Simulation summary

Formula  Space group  System  Method  Remark  Largest screened d-shell local moment in the paramagnetic phase [Bohr magnetons]  Largest instantaneous d-shell moment m_inst [Bohr magnetons]
bismuth oxytelluride  I4/mmm  Co_Bi defect, 1 out of 10  PBEsol+DMFT  -  2.851  2.883
Sr2FeO3F  I4mm  neutral Va_Sr defect (next to 4 F and 5 O), 28 atoms per supercell  PBEsol+DMFT  -  4.601  4.642
Na3Ag3Mn3Te5S  Cm  close dopant pair  PBEsol+DMFT  not the ground state  4.831  4.849
FeOs3In12  Amm2  -  PBEsol+DMFT  -  0.126  1.773
Mn2IrNi3Ga2  P-4m2  Li_Ni defect (site 2 of 3), 1 out of 12  PBEsol+DMFT  -  3.466  3.635
pyrochlore Y2Mo2O7  -  -  PBEsol+DMFT  -  1.673  2.146
hR24-tungsten triboride  R-3m  vanadium-on-W substitution, 12.5% V doping  PBEsol+DMFT  -  0.101  1.743
LaVNiP2  I-4m2  -  PBEsol+DMFT  -  0.699  1.965